1. BiMnSbO6 in P-31c, trigonal: r2SCAN+U mean local plus induced spin moment per Mn atom 3 μB
2. PdAuSe4 in C2/m, monoclinic: r²SCAN reflectivity for light of wavelength 450 nm 69 %, reflectivity for light of wavelength 550 nm 72 %, reflectivity for light of wavelength 633 nm 72 %, reflectivity for light of wavelength 650 nm 72 %
3. YbRhIn2 in Cmcm, orthorhombic: r²SCAN (remark: metallic, and in good metals electrons carry most of the heat) Pugh's ductility index (B/G) 2.75, longitudinal speed of sound 3.56 km s⁻¹, transverse wave speed c_T 1.76 km s⁻¹, mean sound velocity v_m 1.98 km s⁻¹, characteristic Debye temperature Θ 211 K, κ_L,min 0.51 W/m-K
4. Lu3Ni6Si2 in Im-3m: r²SCAN (remark: metallic, and in good metals electrons carry most of the heat) Pugh's ductility index (B/G) 1.68, longitudinal speed of sound 5.06 km s⁻¹, transverse wave speed c_T 2.92 km s⁻¹, mean sound velocity v_m 3.24 km s⁻¹, characteristic Debye temperature Θ 396 K, κ_L,min 1.0 W/m-K
5. Rb2TlUTe4 in P2/m, monoclinic: r2SCAN+rVV10 maximum integrated spin magnetization within an atomic sphere 2.02 μB
6. CsMoO3(IO3) (cesium molybdenyl iodate) in Pna21, orthorhombic: r²SCAN hole effective mass along a 1.7 m_e, hole effective mass along the c axis 5.4 m_e, b-axis hole effective mass 7.1 m_e
7. La4Pt3Ga in Pmm2, orthorhombic: r²SCAN N(E_F) 0.74 per eV per atom
8. Co5Ir in Cmmm, orthorhombic: r²SCAN worst-axis resistivity scaling figure of merit ρ_0 × λ 7.93 ×10⁻¹⁶ Ω m², transport spin polarization 20 %
9. Ta4MoS10 in Cm: r2SCAN+rVV10 elastic tensor component C46 23.2 GPa
10. Na2HoYS4 in P2/m, monoclinic: r²SCAN (remark: 4f levels left out) energy above the convex hull 0.0 meV/atom, calculated density 3.95 g/cm³
11. Cs2Cd3Te4 in Ibam, orthorhombic: r2SCAN+rVV10 valence-band separation E_v1 − E_v2 0.03 eV
12. CsC4O3SF9 in P21: HSE calculated band-gap energy 7.58 eV
13. RuMo2Se4 in P-1, triclinic: r²SCAN average volume per atom 21.8 Å3/atom
14. SrMg14MnO16 in Pmmm, orthorhombic: r2SCAN+U splitting between the top valence band and the next same-spin band 0.93 eV
15. Ag5BS4 in Pmmn, orthorhombic: r²SCAN Ag 4d orbital occupancy per atom 9.8, Ag 4d-band center vs. E_F (occupied states) -4.30 eV, B 2p orbital occupancy per atom 2.3, S 3p orbital occupancy per atom 4.7, S 3p-band center vs. E_F (occupied states) -3.94 eV
16. CaCrSi2O6 in C2/c, monoclinic: r2SCAN+U pressure coefficient of the band gap dE_g/dP -22.9 meV/GPa, calculated ∂E_g/∂(ln V) 2.27 eV, calculated dE_g^dir/d ln V 2.39 eV, volume scaling exponent of the magnetic moment 0.10, bulk modulus 99.0 GPa